Calculated properties

At the PBEsol level, AgCd2AlS4 [I-42m] shows a D_calc of 4.47 g cm⁻³ and a decomposition energy (negative if stable) of 1 meV atom⁻¹.
According to r²SCAN, a (101)-oriented HfMnSi surface [Pnma] has a work function φ of 3.76 eV.
According to r²SCAN, Ta4NbW4 [I4/mmm] has a D_calc of 16.93 g cm⁻³, a decomposition energy (negative if stable) of 37 meV atom⁻¹, a cohesion energy of 7.85 eV atom⁻¹ and a density of states at the Fermi level of 0.83 per eV per atom.
According to an optimally tuned hybrid with spin-orbit coupling, molybdenum dinitride [P-6m2] has a calculated electronic band gap of 1.16 eV.